DFT results

| compound | symmetry | method | calculated minimum direct band gap [eV] |
|---|---|---|---|
| LiCuHgBr4 | I-4 | DFT-HSE06 | 2.20 |
| rubidium chromium sulfide (RbCr5S8) | C2/m, no. 12 | DFT-r2SCAN | 1.21 |
| cesium cadmium tin arsenide (Cs2Cd3SnAs4) | Ibam, no. 72 | DFT-HSE06 | 1.12 |
| UOI4 | I4/m | DFT-HSE06 | 1.52 |
| thallium bismuth indium telluride (TlBi2InTe4) | R-3m, no. 166 | DFT-HSE06 | 0.24 |
| RbBi2IF6 | C2/m | r2SCAN+rVV10 | 3.65 |
| lithium silver chromium oxide (LiAgCrO4) | Cmcm, no. 63 | DFT-HSE06 | 2.57 |
| barium protactinium oxide (Ba4Pa2O9) | P63/mmc, no. 194 | DFT-r2SCAN | 3.31 |